compound	symmetry	case	functional	remark	result
aqueous equilibrium [Ce(C2O4)2(H2O)4]⁻ + C2O4²⁻ ⇌ [Ce(C2O4)3(H2O)2]³⁻ + 2 H2O	-	ligand, in any protonation state: oxalate	ωB97M-V/C-PCM//B3LYP-D4 with no outer waters	the same calculation in ωB97M-V/SMD missed its lab check	log10 of the complex formation constant at 25 °C 13.1
GaN(0001), with NH2 on three in four of the top Ga atoms and NH3 on the rest, after replacing 5.7 NH2 per nm² by Cl	-	1.05 nm² cell	rev-vdW-DF2//r2SCAN+rVV10	the polar slab has an unscreened field	vacuum-level shift ΔE_vac from the unmodified surface, with the slab-interior potential as reference 1.26 eV
NV2	P-31m, trigonal	fluorine hopping between interstitial positions	r2SCAN+rVV10 on rescaled r2SCAN geometries	not checked against measurements; reaching this path from the most stable site may cost more	activation barrier for 3D migration neglecting zero-point vibrational energy 2.13 eV; E_m for 3D diffusion (incl. r2SCAN ZPE) 2.16 eV
HfN	Fm-3m, cubic	zirconium diffusing by the vacancy mechanism, Hf-site substitutional–vacancy pair, vacancy also on the Hf site	r2SCAN	not checked against measurements; activation energies built on it missed their lab check	migration barrier in all three dimensions 4.74 eV; E_saddle,max (solute hops) − E_min (solute–vacancy pair) 4.74 eV
H-terminated Si(111) (apart from the reaction site)	-	band of the Si-Si stretch of SiH bonded to two Cl and Si (mixed with the symmetric Si-Cl stretch of Cl bonded to Si; motion of the slab's own bonds; one mode per cell) at the reacting site after the step SiH2Cl2(g) → SiHCl2* + H* (at two neighbouring top atoms (bare Si and bare Si)), 1.2 nm² supercell	r2SCAN+rVV10	the product may have lower forms	average bond length for the stretching mode 2.338 Å; Cartesian interatomic force constant along the bond 9.1 eV/Å²
O-covered Ag(100) at a coverage of 18.1 O atoms/nm², starting from the clean surface	-	surface unit cell of 1.33 nm²	r2SCAN+rVV10	a rebuilt layer, which a real surface needn't reach; from a provisional projection; the slab may be too thin	average ICOHP of the intact Ag–Ag back bonds before surface modification, for a lifted surface Ag that binds 2 added O -0.69 eV; average back-bond ICOHP after modification (intact bonds to Ag only, lifted surface Ag coordinated to 2 added O) -0.28 eV
GaMe3 adsorbed on α-cristobalite SiO2(101) with 4.9 Si-H per nm²	-	molecular adsorption, coverage 0.61 nm⁻²	r2SCAN+rVV10	-	net QTAIM charge of the adsorbate -0.01 e; vacuum-level change caused by the adsorbate 0.10 eV
cubic diamond (C)	-	oxygen–vacancy pair (v_C–O_C), minimum-energy configuration at every charge state	DD-r2SCAN	the spin is unsure	acceptor level (0/-1) above E_v 2.98 eV; pressure coefficient of the energy separation from the VBM up to the (0/-1) level 11 meV/GPa; pressure derivative of the (0/-1) level depth below the conduction-band minimum -6 meV/GPa
fluorinated monoclinic HfO2(-111), with 18.3 F per nm², after adding 3.1 HF per nm²	-	one impact of a neutral 25 eV Ar atom, incident along the normal, aimed at a point 0.1 Å from the highest Hf atom, on a line that passes 0.82 Å from F 1.7 Å above the top and 0.10 Å from Hf at the top, slab at 0 K, depths below the host's highest atom, negative above it	r2SCAN molecular dynamics	the total energy wasn't well conserved; one trajectory, not a mean	E_kin of the projectile at 1.2 fs 25.01 eV; E_kin of the projectile at 7.1 fs 24.86 eV; E_kin of the projectile at 13 fs 23.32 eV; E_kin of the projectile at 20.4 fs 14.65 eV; E_kin of the projectile at 29.5 fs 9.77 eV; E_kin of the projectile at 39.8 fs 5.52 eV
the reaction Ir(cod)(Cp)* → Ir(cyclo[CCH2CH2CHCHCH2CH2CH])(Cp)* + H* on Ir(111) precovered with 7.4 O per nm²	-	1.61 nm² cell, cod: 1,5-cyclooctadiene	harmonic transition-state theory on r2SCAN+rVV10//rev-vdW-DF2	the same calculation in rev-vdW-DF2 missed its lab check on clean surfaces' barriers; the barrier may be too high, as the path starts above the reactants' lowest state; may be too fast, as any rise to the separated fragments isn't counted	log10 of the forward rate constant in s⁻¹ at 200 °C 0.9; log10 of the forward rate constant in s⁻¹ at 300 °C 3.1; log10 of the forward rate constant in s⁻¹ at 400 °C 4.7
sapphire (Al2O3)	-	zirconium-silicon pair (Zr_Al–Si_Al), charge +1, spin 1/2, about C1 symmetry, nucleus: Al with 6 O at 1.84 to 1.98 Å, 3.66 Å from the atom with the most spin	HSE06	this charge is never the stable one	Voronoi spin population of the atom 0.002 electrons; atomic s spin population ρ_s (PAW sphere) 0.001 electrons; p contribution to the site's PAW-sphere spin magnetisation 0.001 electrons
RuCp2 adsorbed on AlN(0001), with three F for every four top Al atoms	-	molecular adsorption, coverage 1.00 nm⁻²	ωB97M-V//r2SCAN+rVV10	not checked against measurements; the slab has an unscreened polarization field; a bond of the surface opens	adsorption energy, negative when adsorption is favourable -1.80 eV
product complex of the gas-phase ligand exchange Pt(acac)2 + Al(CH3)2Cl → Pt(acac)Cl + Al(acac)(CH3)2	-	singlet; acac: acetylacetonate	ωB97X-D3(BJ)	-	entropy change from the isolated reactants at 298 K and 1 bar -175.9 J/(mol K); net Hirshfeld charge on the first reactant moiety 0.23 e
hexagonal La2O3	-	titanium on the lanthanum site, charge 0, spin 1/2, about Cs symmetry, nucleus: La with 7 O at 2.37 to 2.79 Å, 3.95 Å from the atom with the most spin, mean of 2 alike	HSE06	hardly checked against measurements for such a metal; the isotropic part lacks core polarization	lanthanum-139 principal hyperfine constant closest to zero -2.17 MHz; middle eigenvalue of the ¹³⁹La hyperfine interaction tensor (ordered by absolute value) -2.65 MHz; ¹³⁹La A-tensor principal component (largest in magnitude) -2.98 MHz
Al3Hf	I4/mmm, tetragonal	unsupported 3.05-nm-thick nanosheet with (112) faces, made, Al3Ti-type (D0₂₂), slab of 13 atomic layers	PBEsol on rescaled r2SCAN geometries	this method missed its lab check on elements' work functions	work function Φ 4.07 eV
BP (F-43m) with Ge on 1.56% of the B sites (6.7×10²⁰ cm⁻³)	-	periodic array of neutral dopants, at the undoped r2SCAN lattice, no spin-orbit coupling	HSE06 on r2SCAN geometries	not checked against measurements	ratio of free-electron concentration to dopant concentration 1; calculated band gap of the pristine host 1.964 eV
the reaction MoO2Cl2* → MoO2Cl* + Cl* on Si-terminated Mo3Si(110) precovered with 17.7 Mo per nm²	-	1.35 nm² cell	harmonic transition-state theory on r2SCAN+rVV10//rev-vdW-DF2	the same calculation in rev-vdW-DF2 missed its lab check on clean surfaces' barriers; an adsorbed state may be short-lived; it may split as it lands; may be too fast, as any rise to the separated fragments isn't counted	log10 of the forward rate constant in s⁻¹ at 200 °C 12.0; log10 of the forward rate constant in s⁻¹ at 300 °C 12.1; log10 of the forward rate constant in s⁻¹ at 400 °C 12.2
ligand redistribution PtF6(g) + BCl3(g) → PtClF5(g) + BCl2F(g)	-	-	PW6B95-D3(BJ)//ωB97X-D3(BJ)	not checked against measurements; strong spin-orbit coupling is left out	enthalpy of reaction at 298 K -145.7 kJ mol⁻¹
non-crystalline In–Ga–Zn oxide with [In]:[Ga]:[Zn] = 3:2:1	-	O atom (bonded to 3 In and 1 Ga at 1.96 to 2.32 Å), quenched structure 4, no defects	HSE06 on r2SCAN geometries	such values missed their lab check; a learned potential made the glass	¹⁷O quadrupole coupling constant (C_Q) 2.32 MHz
beta-Ga2O3	C2/m	Bi on Ga's site, octahedral Ga site, neutral, averaged over directions	PBEsol (partly with r2SCAN force constants) + T-matrix and Boltzmann transport	the same calculation in r2SCAN missed its lab check	defect concentration n_d that lowers κ_L by 10% at room temperature 1.3e+19 per cm³; defect concentration n_d that lowers κ_L by 50% at room temperature 2.5e+20 per cm³
amorphous Nb2O5	-	one H2O molecule, at one cell's bottleneck, centred 2.38 Å from the nearest atom of the undisturbed glass, closest contact H to O 1.65 Å	transition-state theory on r2SCAN+rVV10	not checked against measurements; a learned potential made the glass; bonds of the glass change; may hold only below about 10^-8 Pa; for the intact gas, which may also react with the glass; a lower path may be missing; uncertain by an order of magnitude or more; a real film may be far more permeable	log₁₀[P/(mol m⁻¹ s⁻¹ Pa⁻¹)] (that cell, dilute gas, 25 °C) -10.1
non-crystalline In–Ga–Zn oxide with [In]:[Ga]:[Zn] = 2:3:1	-	Ga atom (bonded to 5 O; 3.09 Å from the defect) at an O vacancy (charge +2; the missing O was bonded to 2 In and 1 Ga; nearest metals In at 2.1 Å, In at 2.4 Å, Ga at 2.8 Å, Ga at 3.1 Å and Zn at 3.3 Å)	HSE06 on r2SCAN geometries	such values missed their lab check; a learned potential made the glass; includes a lasting rearrangement of the glass	gallium-71 quadrupolar coupling C_Q 10.3 MHz
Al3Ni2	P-3m1, trigonal	gallium on the aluminum site, most favorable crystallographically distinct site, rich conditions limited only by the pure elements or spontaneous vacancies, no other intermetallics or compounds included	RPBE on r2SCAN geometries	not checked against measurements	solution energy of Ga under Ni-rich conditions, relative to bulk Ga -0.68 eV; solution energy of Ga under Al-rich conditions, relative to bulk Ga 0.32 eV
Zr-doped rutile GeO2 (P42/mnm) with 4.17% of the Ge sites substituted (1.5×10²¹ cm⁻³)	-	neutral dopants in a periodic supercell, undoped r2SCAN lattice parameters, without SOC	TASK on r2SCAN geometries	not checked against measurements	conduction-band velocity normalised to the undoped value, after correction for supercell folding, at the energy to which one electron per dopant would fill the band 0.88; spectral weight of the unfolded conduction band at the level corresponding to one electron per dopant 87 %; proportion of conduction-band wavefunction weight on Zr sites at E_F assuming one electron per dopant 4.1 %; projected weight of the undoped conduction band on the atom to be replaced, at the level one electron per dopant would reach 2.4 %
the reaction Pt(CH3)3(Cp)* → Pt(CH2)(CH3)2(Cp)* + H* on Si-terminated PtSi(011) (axes b < a < c) precovered with 15.8 Si per nm²	-	1.58 nm² cell	RPBE//rev-vdW-DF2	the search may have missed a lower arrangement of the layer; the reactant is unbound in this method, so this means little	activation energy from the adsorbed reactant 1.75 eV
amorphous InGaZnO4 generated with a cooling rate of 3 K/ps	-	O atom (neighbours Ga at 1.83 Å (which has 4 O), Zn at 2.11 Å (5 O), In at 2.24 Å (6 O), In at 2.33 Å (6 O)), non-defective cell, melt-quench realization 6, spectrum broadened by 1 eV, photon energies calibrated using the experimental ZnO peak	LAK with a full core hole on r2SCAN geometries	not checked against measurements; a learned potential made the glass	maximum cross-section σ_max of the 1st of 3 O K-edge absorption peaks 1.22 Mb; O K-edge absorption cross section at the 2nd of 3 peaks 0.91 Mb; O K-edge absorption cross section at the 3rd of 3 peaks 0.30 Mb
wz-GaN:Li,Ta with 16.7% Li and 16.7% Ta as percentages of all cation sites	-	zero stress, single Ga32Li8Ta8N48 SQS, monodomain state	r2SCAN+rVV10	not checked against measurements	stiffness matrix element C11 249 GPa; stiffness matrix element C12 113 GPa; stiffness matrix element C13 85 GPa; stiffness matrix element C33 187 GPa; stiffness matrix element C44 73 GPa
hydroxylated bixbyite In2O3(111), with 3.4 bridging OH per nm²	-	reaction O-SnCl3* + H2O → O-SnCl2(OH)* + HCl (co-reactant's ligand exchange; following O-H* + SnCl4 → O-SnCl3* + HCl; the grafted Sn is bonded to one O and one OH of the surface), 1.78 nm² cell	RPBE//r2SCAN+rVV10	not checked against measurements	E_ads before reaction (negative = bound) -0.46 eV; ΔE_rxn from the separated reactants to the separated products 0.52 eV; energy of the adsorbed products relative to the separated reactants, before desorption 0.38 eV; E_des of the gaseous product 0.14 eV
gaseous SiH3(OCH2CF3)	-	name: (2,2,2-trifluoroethoxy)silane	binary-encounter-Bethe (BEB) theory on G0W0 levels//ωB97X-D3(BJ)	not checked against measurements	electron energy at which the ionization cross section peaks 94 eV
B3 AlSb	-	lanthanum on the aluminum site, neutral, La relaxed off-center, resembling a vacancy-interstitial pair	PBEsol (partly with r2SCAN force constants) + T-matrix	not checked against measurements	f_res,min from the phonon scattering phase shifts, sharp or broad resonance 1.1 THz
HfO4Zr	Cmmm, orthorhombic	rhenium on the hafnium site	DD-RSH-CAM	-	nearest-neighbour distance d_NN of Re (neighbour: O), charge -3 2.06 Å; rhenium displacement from the lattice site in the -3 charge state 0.27 Å
gas-phase dissociative electron attachment e⁻ + GaMe3(py) → GaMe2(py)⁻ + CH3	-	py: pyridine	PBE0-D3(BJ)//ωB97X-D3(BJ)	not checked against measurements; a ground state's spin is unsure	reaction threshold energy from thermochemistry at 0 K 2.46 eV